Computed values

## molybdenum-doped tetragonal ZrO₂ (P42/nmc), 6.25% of cation sites occupied by Mo, with compensating vacancies on 3.12% of cation sites, stress-free, one quasi-random Zr29Mo2O64 cell
r2SCAN meta-GGA results
remark: the same calculation in r2SCAN+rVV10 missed its lab check; the tetragonal cell is distorted, and is tetragonal only on average
mean static k value at fixed strain: 41.8
minimum principal static dielectric constant (clamped, constant strain): 22.4
intermediate principal component of the static permittivity tensor (clamped): 48.4
maximum principal value of the clamped static dielectric tensor (constant strain): 54.5

## monoclinic (P21/c) Hf₀.₅Zr₀.₅O₂ with Gd on 3.12% and Sc on 3.12% of cation sites and compensating vacancies on 1.56% of O sites, stress-free, one quasi-random Hf15Zr15GdScO63 cell
r2SCAN+rVV10 results
mean static k value at fixed strain: 18.3
minimum principal static dielectric constant (clamped, constant strain): 15.2
intermediate principal component of the static permittivity tensor (clamped): 19.1
maximum principal value of the clamped static dielectric tensor (constant strain): 20.5